Task: estimate the PBEsol on HSE06 geometries result for the O<sub>i</sub>–Hf<sub>In</sub> pair in GaInO<sub>4</sub>Zn in P2/m (Ga and Zn ordered in rows, charge 0, spin 1/2, on the In site with 6 O at a mean 2.19 Å, about Cs symmetry, nucleus: In with 6 O at 2.09 to 2.25 Å, 4.45 Å from the atom with the most spin, mean of 2 alike) (remark: this charge is never the stable one; the isotropic part lacks core polarization).
Answer: indium-115 isotropic HFC constant 31.7 MHz and ¹¹⁵In anisotropic HF coupling A<sub>aniso</sub> (A∥ = A<sub>iso</sub> + 2A_aniso) 2.63 MHz

Task: estimate the PBEsol on HSE06 geometries result for the N<sub>O</sub>–N<sub>O</sub> pair in bixbyite In<sub>2</sub>O<sub>3</sub> (charge +3, spin 1/2, about C1 symmetry, nucleus: In with 5 O at 2.09 to 2.18 Å, 3.58 Å from the atom with the most spin) (remark: the isotropic part lacks core polarization).
Answer: indium-115 isotropic HFC constant 24.7 MHz and ¹¹⁵In anisotropic HF coupling A<sub>aniso</sub> (A∥ = A<sub>iso</sub> + 2A_aniso) 2.69 MHz